DFT (PBEsol) run on Ba2OsBiO6 [R-3, No. 148], +0.75% uniaxial strain along [1-100] (remark: not the ground state; without LO-TO splitting) finished: maximum zone-center phonon frequency (no LO-TO splitting) = 714 cm^-1
HSE06 hybrid DFT run on CsVI3 [P63/mmc, No. 194] (remark: not the ground state; without LO-TO splitting) finished: maximum zone-center phonon frequency (no LO-TO splitting) = 226 cm^-1
DFT (PBEsol) run on Cd5MgS4Te2 [P3m1, No. 156] (remark: without LO-TO splitting) finished: maximum zone-center phonon frequency (no LO-TO splitting) = 343 cm^-1
DFT (PBEsol) run on SrCdCu2As2 [P-3m1] (remark: without LO-TO splitting) finished: maximum zone-center phonon frequency (no LO-TO splitting) = 196 cm^-1